DFT results

tin dioxide (SnO2) [P3221], (0001) surface, thickness t = 8.4 Å
functional: HSE06@PBE
calculated minimum direct band gap: 3.538 eV
experiment: SnO2 (P42/mnm): band gap = 3.5 eV (n-type electrode)

SnGeSi6 [P-42m]
functional: PBEsol
length of lattice vector a: 5.595 angstrom
unit-cell edge length c: 5.600 angstrom

CoNiSi2, (010) film, about 12 Å thick (on the ordered crystal's own axes)
functional: PBEsol
WF: 4.26 eV

InGaNAs(11-20) [P3m1], thickness t = 3.8 Å
functional: PBE
remark: doubtful: it includes the strain energy of another functional's geometry
surface energy per unit area: 0.40 J m-2

ScAlN2 [Pna21], neutral Al vacancy, 32-atom cell, from the pure elements
functional: LDA
remark: doubtful: it includes the strain energy of another functional's geometry
formation energy E_f: 9.80 eV

brookite titanium dioxide(010) [Pbca], thickness t = 4.6 Å
functional: PBE
ionization potential: 8.07 eV
experiment: TiO2 (anatase, I41/amd): ionisation energy = 7.3 eV (valence band maximum relative to vacuum)

Mg14SnSb [Amm2], neutral Sb-on-Mg antisite (Sb_Mg) (site 4 of 7), 32-atom cell, chemical potentials of the pure elements
functional: PBEsol
remark: doubtful
formation energy E_f: -0.33 eV

hexagonal close-packed lithium, substitutional Zn atom (Zn_Li), 1 out of 36
functional: revPBE
density of states N(E) averaged over approximately EF ± 0.4 eV: 0.440 states/eV per atom

HfSn3S8 [R-3m], neutral vacancy on the S sublattice (V_S) (next to 3 Sn), 24 atoms/cell
functional: PBE
mean outward relaxation of the nearest neighbours around the defect: 0.061 angstrom
maximum host-atom displacement: 0.543 angstrom

C54 TiSi2 [Fddd], (001) surface, 4.2 Å film
functional: PBEsol
surface energy per unit area: 2.07 J m-2

WHfO4 [Pmmm]
functional: PBE
ΔHf: -2.62 eV/atom

InCu2Sb(11-20) [P-6m2], thickness t = 12.6 Å
functional: AM05
WF: 4.23 eV